Computed values

Within r2SCAN meta-GGA, tetragonal CuAuSn [I4/mmm, no. 139] is found to have a shortest Cu–Au distance of 2.66 Å and a shortest Au–Sn distance of 2.75 Å.